Computed values

We ran r2SCAN + T-matrix and Boltzmann transport on interstitial Cu in alpha-Ga2O3 (R-3c) (charge +1, no free-carrier scattering, 1e20 defects/cm³, averaged over directions) (remark: this method missed its lab check on dopants that give free carriers; the defect's scattering is probably a little low; rough, as an atom is too loosely held to be harmonic) and found that its κ_lat at room temperature with boundary scattering (L = 20 nm) is 5.24 W m-1 K-1, its κ_lat at room temperature with boundary scattering (L = 100 nm) is 7.68 W m-1 K-1 and its κ_lat at room temperature with boundary scattering (L = 1000 nm) is 11.1 W m-1 K-1.
When a Pd atom occupying a Si lattice site in 4H-carborundum (4H polytype, Si(h) site, q = +2, no phonon-carrier scattering, defect concentration 1×10²⁰ cm⁻³, directionally averaged) is calculated with HSE06 (partly with r2SCAN force constants) + T-matrix and Boltzmann transport (remark: the same calculation in r2SCAN missed its lab check on dopants that give free carriers; the defect's scattering is probably a little low; from a small supercell, whose images affect the defect strongly), the phonon thermal conductivity at room temperature with defect-induced force-constant changes but no mass difference is 280 W m-1 K-1.